In2SbTe2 in C2/m
functional: r2SCAN+rVV10
density: 5.50 g/cm³
energy above competing phases: 52 meV/atom
cohesive energy: 2.92 eV/atom